{"compound": "wurtzite GaN with Sr on 4.17% of the cation sites and Ti on 4.17% of the cation sites", "system": "stress-free, one quasi-random Ga44Sr2Ti2N48 cell, single domain", "method": "r2SCAN meta-GGA", "remark": "not checked against measurements", "elastic constant C11 [GPa]": 323, "elastic constant C12 [GPa]": 130, "elastic constant C13 [GPa]": 101, "elastic constant C33 [GPa]": 346, "elastic constant C44 [GPa]": 86}
{"compound": "Ta_2 cluster on the bare buckled-dimer Ge(100) surface in its p(2×2) cell", "system": "lowest-energy isomer located, incl. any surface reaction", "method": "r2SCAN+rVV10", "remark": "may include a change of the surface itself; it reacts with the surface, and a lower structure may well be missing", "shortest Ta-Ta distance within the cluster [Å]": 2.87, "shortest distance to a surface Ge atom [Å]": 2.55, "net Bader charge on the cluster [e]": 1.92, "net Hirshfeld spin moment on the cluster [μB]": 0.0, "adhesion energy against the free cluster frozen in this shape (positive if bound) [eV]": 11.56}
{"compound": "isolated slab with 8 metal-atom layers built from bulk P42/nmc ZrO2 in the (112) orientation", "system": "top and bottom surfaces each with 1 additional O bonded as peroxide per 37 Å² in-plane cell, indices in the 3.6 × 3.6 × 5.2 Å basis", "method": "r2SCAN+rVV10", "remark": "not checked against measurements; the k-mesh can miss a band edge", "electron affinity (from the bulk band edge, mean of both faces) [eV]": 2.87}
{"compound": "SiF4 adsorbed on Ir(111), with a quarter layer of O in fcc hollows (2×2)", "system": "coverage 0.98 per nm², intact", "method": "r2SCAN+rVV10", "deformation energy of the surface [eV]": 0.00, "deformation energy of the adsorbate [eV]": 0.01, "interaction energy of the deformed adsorbate and surface [eV]": -0.39, "nonlocal dispersion term of the adsorption energy [eV]": -0.24, "zero-point energy change on adsorption [eV]": 0.01, "highest harmonic wavenumber of the adsorbate [cm-1]": 1029}